Simulation summary

ordered In$_{0.25}$Al$_{0.75}$As in P$\bar{4}$3m, Nb$_\text{In}$, alloy with ordered site occupancies; DD-RSH-CAM; nearest-neighbour distance d$_{NN}$ of Nb (neighbour: As), charge -1 2.56 Å; Nb dopant offset from the lattice site at q = -1 0.09 Å